Crystal  Symmetry  System  Method  Remark  Substitutional energy [eV]
WMoSi4C6  P3m1  Al substituting for Si (site 1 of 4), 1 in 16  r2SCAN+SOC  doubtful: it includes the strain energy of another functional's geometry  0.3
rhombohedral LaGaO3  R-3c  Sb substituting for Ga, 1 in 6  PBEsol  doubtful: two programs disagree under PBEsol  3.7